{"compound": "palladium impurity at the CSL Σ7 (21-30)[0001] symmetric tilt boundary in close-packed hexagonal ruthenium", "system": "most energetically favourable site, 1 impurity atom per 0.61 nm²", "method": "r2SCAN", "shortest Pd-Ru distance from the solute [Å]": 2.67, "Bader charge of the Pd solute [e]": -0.21, "Voronoi volume of the Pd solute [Å³]": 17.1}